Ga2In2GeO8 (C2/m) by PBEsol => mean electron effective mass 0.23 electron masses
MnIrO4 (P21) by r²SCAN+D3(BJ) (remark: doubtful) => density of states within about 0.4 eV of the Fermi level 0.367 states/eV per atom, spin polarisation near the Fermi level 56.99 %, shear modulus (Hill average) 35.47 GPa, Young's modulus (Hill average) 90.98 GPa, largest spin moment on one atom 2.837 μB, Poisson's ratio (Hill average) 0.282
C18H16N2O4 (P-1), -3% biaxial strain in the (100) plane by r2SCAN (remark: doubtful) => mean electron effective mass 2.03 electron masses
Se2S (P2_1), -3.6% biaxial strain in the (001) plane by DD-PBE0 => computed smallest direct gap 2.313 eV